nitrogen at the coincidence-lattice interface of molybdenum (110) with the (0001) face of β-phase Si₃N₄, Γ = 1/1.05 atoms/nm², 15:2 interface supercell, twisted by 19.5°, Si₃N₄ lattice strained 3.6% and 1.5% by r2SCAN meta-GGA (remark: this method missed its lab check; an idealized interface, with no sites tried inside the Si3N4; the fracture surfaces are metastable; may not be fully relaxed; the parted face has a broken bond, near which the guest sits; includes a transfer of charge that parted faces wouldn't have) -> Rice-Wang change in the work of separation per solute atom (negative if embrittling) (solute on the Si3N4 fracture surface) 1.12 eV, change in the work of separation per area (solute on the Si3N4 fracture surface) 0.17 J/m²